First-principles data

SnSi3 (Fmm2), (010) facet, 9.6 Å film, hydrogen-capped by GGA-PBE -> calculated smallest direct gap 0.953 eV
Si3Ge2Sn (P3m1), As substituting for Ge (site 1 of 2), 25% As by TPSS -> calculated gap between filled and empty levels 0.000 eV
Zn2TeS (P-4m2) by GGA-PBEsol (remark: doubtful) -> static dielectric constant 11.0
MoWSe4 (P-6m2), neutral W-on-Mo antisite defect (W_{Mo}), 24-atom cell by rev-vdW-DF2 -> mean outward shift of the defect site's first shell of neighbours 0.002 Å, largest shift of a host atom 0.005 Å
pyrite-type zinc diselenide, (110) facet, 8.8 Å film by HSE06@PBE -> electron affinity 3.94 eV
Y2Ru3Ni (R-3m), neutral Ni vacancy (V_{Ni}), 24-atom cell by GGA-PBEsol -> mean outward shift of the defect site's first shell of neighbours 0.029 Å, largest shift of a host atom 0.054 Å
Ru3Sb (Pm-3m) by RPBE -> density of states within about 0.2 eV of the Fermi level 1.658 states/eV per atom
RuMoIr2Si8 (P2/m) by GGA-PBE -> density of states within about 0.4 eV of the Fermi level 0.378 states/eV per atom